Computed values

[r2SCAN+rVV10] free-standing wz-ZnO(0001) (bulk space group P6_3mc, thickness of 3 cation layers), 2×2 surface unit cell, area 36 Å², 2 F⁻ added to the positively charged face and an equal number of H⁺ to the negatively charged face (remark: not checked against measurements; sensitive to the arrangement of H): vacuum level (VL) offset of the +P face with respect to the −P face = 1.77 eV
[r2SCAN+rVV10] amorphous HfO2 with 6.7 OH per nm², reaction O-H* + HfCl4 → O-HfCl3* + HCl at a full inhibitor layer of hexanethiol (bound by HexSH + OH* → C6H13S* + H2O; 4.2 per nm²), less one molecule per cell,, 1.19 nm² cell (remark: an unconfirmed saddle; one patch of a glass that a learned potential made): TS bond length of the reacting H–Cl pair = 2.20 Å, TS bond length of the reacting Hf–O pair = 3.01 Å, TS bond length of the reacting O–H pair = 0.97 Å, TS bond length of the reacting Hf–Cl pair = 2.43 Å